Calculated properties

At the DFT (PBE) level, Mn substituting for Fe in PdFe (R-3m) (12.5% Mn) shows a density of states within about 0.4 eV of the Fermi level of 0.996 states/eV per atom, a spin polarisation near the Fermi level of -63.96 %, a net spin moment of the cell of 26.59 μB and a largest spin moment on one atom of 3.625 μB.
At the r2SCAN meta-GGA level, Ga5InLaLi (P4/mmm, #123) shows a density of states within about 0.4 eV of the Fermi level of 0.401 states/eV per atom and an energy of mixing from LiLaIn6 and LiLaGa6 in the P4/mmm structure of 18.84 meV/atom.